Simulation summary

When OsOF4 (osmium oxide tetrafluoride) (P21/c, monoclinic) is calculated with r2SCAN+rVV10, the hole effective mass along the b axis is 7.4 m0 and the effective mass of holes in the c direction is 12 m0. We ran r2SCAN+rVV10 on C24H18N6 (P-1, triclinic) and found that its valence-band hole effective mass at an angle of 3° to a is 0.85 m0, its mh* at 10° from [01−1] is 5.0 m0 and its mh* at 5° from [1−1−1] is 26 m0. When C14H17IO3 (P-1) is calculated with r2SCAN+rVV10, the valence-band hole effective mass at an angle of 25° to a is 7.6 m0 and the mh* at 9° from [01−1] is 19 m0. We ran r2SCAN+rVV10 on KTlBr2 (P4/mmm) and found that its hole effective mass in the ab plane is 0.41 m0 and its effective mass of holes in the c direction is 0.40 m0. We ran r2SCAN meta-GGA on Ba4Nd4Zn3PtO15 (P63mc, hexagonal) and found that its hole effective mass in the ab plane is 17 m0 and its effective mass of holes in the c direction is 9.8 m0. When CsNpTeSe (R3m) is calculated with r2SCAN+rVV10, the hole effective mass in the ab plane is 0.67 m0. When BiNpO4(OH)2 (P-1, triclinic) is calculated with r2SCAN meta-GGA, the mh* at 17° from [01−1] is 1.0 m0, the mh* at 16° from [1−1−1] is 1.7 m0 and the valence-band hole effective mass at an angle of 17° to a is 6.4 m0. We ran r2SCAN+U on Ca2NiPaO6 (C2/m, monoclinic) and found that its hole effective mass at 10° from the a* axis is 0.87 m0, its hole effective mass along the b axis is 4.3 m0 and its m* of holes at 10° from the c-axis is 6.9 m0. When MgV4O8 (C2, monoclinic) is calculated with r2SCAN+U, the hole effective mass at 18° from the normal to the ab plane is 20 m0, the hole effective mass along the b axis is 25 m0 and the valence-band hole effective mass at an angle of 18° to a is 46 m0. When C30H40Br2O2S2 (P-1, triclinic) is calculated with r2SCAN+rVV10, the valence-band hole effective mass at an angle of 8° to a is 10 m0 and the hole mass mh at 10° off the b-axis is 14 m0. When Cd3(AsO4)2 (cadmium arsenate) (P-1, triclinic) is calculated with r2SCAN meta-GGA, the hole effective mass at 16° from the normal to the ab plane is 2.1 m0, the hole mass mh at 14° off the b-axis is 3.1 m0 and the hole effective mass at 19° from the a* axis is 9.0 m0. When LiBiBr4 (C2/m, monoclinic) is calculated with r2SCAN+rVV10, the effective mass of holes in the c direction is 0.96 m0, the hole effective mass along a* is 2.4 m0 and the hole effective mass along the b axis is 2.9 m0.